Calculated properties

Q: What does LDA give for neutral V$_{\mathrm{Nb}}$ (next to 6 Se) in NbWS$_{2}$Se$_{2}$ in P3m1, #156 (48 atoms/cell)?
A: The density of states within about 0.4 eV of the Fermi level is 0.315 states/eV per atom.